Calculated properties

- Cr5B6 (Cmmm), Mn_Cr center (site 2 of 3), 1 in 20: GGA-PBEsol density of states within about 0.4 eV of the Fermi level 0.668 states/eV per atom, spin polarisation near the Fermi level 2.07 %, net spin moment of the cell 0.978 μB, largest spin moment on one atom 0.845 μB
- SrCaZn2Sn2 (P3m1), Sc_Sr center, 1 in 4: GGA-PBEsol density of states within about 0.4 eV of the Fermi level 0.284 states/eV per atom
- Ca4Zn2N2BiSb (I4/mmm): HSE density of states within about 0.4 eV of the Fermi level 0.076 states/eV per atom
- RuPdSi4 (R-3m), V_Ru× center, 24-atom cell: OFR2 density of states within about 0.4 eV of the Fermi level 0.361 states/eV per atom
- ZnGeAs2 (zinc germanium diarsenide) (P-4m2): optPBE-vdW density of states within about 0.4 eV of the Fermi level 0.081 states/eV per atom
- RuSn2 (I4/mcm), Zn substituting for Sn, 1 in 16: HSE density of states within about 0.4 eV of the Fermi level 0.445 states/eV per atom
- Pd5Sn (C2/m): GGA-PBEsol density of states within about 0.4 eV of the Fermi level 0.812 states/eV per atom
- Y6Li2Cu10Sn3Ge9 (P2), far pair: r2SCAN+D3(BJ)-ATM density of states within about 0.4 eV of the Fermi level 0.304 states/eV per atom, interaction energy of the pair (negative for attraction) -0.074 eV